Simulation summary

We ran MACE-MPA-0 (machine-learned potential) on CoNi3 (R-3m) and found that its E_form is 0.00 eV per atom. We ran HSE06 on MnTe4Ti (P-3m1, trigonal) (at 2 GPa) and found that its magnetic moment is 0.52 μB/atom.